First-principles data

## ordered Mg0.5Zn0.5Ga2O4 [R3m, #160], V_O (q = 0) (next to 3 Ga and 1 Mg), vs. pure elements, 28 atoms/cell
r²SCAN results
formation energy: 5.21 eV

## RuPtNi2Al4 [P4/mmm, #123], V_Ni (q = 0) (site 1 of 2), vs. pure elements, 32 atoms/cell
PET-OMat-S (machine-learned potential) results
formation energy: 0.76 eV

## LaMn2Al2C [P4/mmm, #123], C_Al (q = 0), vs. pure elements, 24 atoms/cell
HSE06 results
remark: doubtful: it includes the strain energy of another functional's geometry
formation energy: 1.65 eV

## Mg3Zn3S4Te2 [P3m1, #156], V_Te (q = 0) (next to 4 Mg), vs. pure elements, 36 atoms/cell
PBEsol results
formation energy: 1.99 eV

## Ga5Al2P5As2 [Cm, #8], V_Ga (q = 0) (site 5 of 5), vs. pure elements, 28 atoms/cell
MACE-MPA-0+D3(BJ) (machine-learned potential) results
formation energy: 3.34 eV

## Ga7As5Sb2 [Cm], neutral As-on-Ga antisite (site 2 of 7), 42-atom cell, from the pure elements
r²SCAN results
formation energy: 2.25 eV

## Pd3Ag [Cmmm, #65], N_i (q = 0), supercell of 32 atoms, under silver-rich conditions
PET-MAD-S 1.6 (machine-learned potential) results
formation energy: 1.12 eV

## ordered HfTaSe3.5Te0.5 [Pm, #6], Ta_i (q = 0), vs. pure elements, 24 atoms/cell
PET-OMAD-S (machine-learned potential) results
remark: doubtful: it includes the strain energy of another functional's geometry
formation energy: 0.12 eV